Calculated properties

HSE06+BSE run on SPF3 (Pnma, #62) finished: Eb^exc of the direct-exciton ground state = 2.325 eV
HSE06+BSE run on ScInPbCl6 (P312) finished: Eb^exc of the direct-exciton ground state = 0.846 eV, lowest dipole-allowed exciton energy = 3.543 eV, refractive index n at 589 nm with electron-hole interaction = 2.113
HSE06+BSE run on AlYCl6 (C2, #5) finished: Eb^exc of the direct-exciton ground state = 1.456 eV, lowest dipole-allowed exciton energy = 4.756 eV, refractive index n at 589 nm with electron-hole interaction = 1.888
HSE06+BSE run on hexagonal barium difluoride finished: Eb^exc of the direct-exciton ground state = 1.095 eV, 589 nm reflectivity = 6.792 %, index of refraction at 589 nm = 1.705, index of refraction at 193 nm = 2.075, optical extinction coefficient at a wavelength of 193 nm = 0.000 [measured: BaF2 (Fm-3m): refractive index 1.48]
HSE06+BSE run on calcium dihydride (CaH2) (Fm-3m, #225) finished: Eb^exc of the direct-exciton ground state = 0.531 eV, 589 nm reflectivity = 14.74 %, index of refraction at 589 nm = 2.247
HSE06+BSE run on NaYO2 (R-3m) finished: Eb^exc of the direct-exciton ground state = 0.825 eV, lowest dipole-allowed exciton energy = 5.266 eV, refractive index n at 589 nm with electron-hole interaction = 1.963
HSE06+BSE run on aluminium(II) oxide (AlO) (Imm2, #44), using the GaO cell parameters finished: Eb^exc of the direct-exciton ground state = 1.028 eV, lowest dipole-allowed exciton energy = 2.642 eV, refractive index n at 589 nm with electron-hole interaction = 2.544
HSE06+BSE run on Rb3SbF6 (R3), +2% biaxial strain in the (0001) plane finished: Eb^exc of the direct-exciton ground state = 1.935 eV, lowest dipole-allowed exciton energy = 3.850 eV, refractive index n at 589 nm with electron-hole interaction = 1.639
HSE06+BSE run on W2PbSrO8 (I-4, #82) finished: Eb^exc of the direct-exciton ground state = 1.023 eV, lowest dipole-allowed exciton energy = 4.254 eV, refractive index n at 589 nm with electron-hole interaction = 2.200
HSE06+BSE run on C7H8Te (P21, #4) finished: Eb^exc of the direct-exciton ground state = 1.307 eV
HSE06+BSE run on Na3ScF6 (Fm-3m) finished: Eb^exc of the direct-exciton ground state = 2.106 eV, lowest dipole-allowed exciton energy = 5.979 eV, onset of the high-absorption region (α ≥ 10/μm) = 6.191 eV, 589 nm reflectivity = 3.769 %, index of refraction at 589 nm = 1.482 [measured: Na3ScF6 (β, P21/c): refractive index 1.368 (at 589 nm, in the basal plane)]
HSE06+BSE run on Rb3NbCO8 (Cm) finished: Eb^exc of the direct-exciton ground state = 3.732 eV